* ZnEt2 adsorbed on bare zinc-blende ZnS(110), 0.82 intact molecules per nm²: r2SCAN+rVV10 shortest Zn–Zn adsorbate–surface bond 2.78 Å, largest Δr(Zn–C) upon adsorption 0.062 Å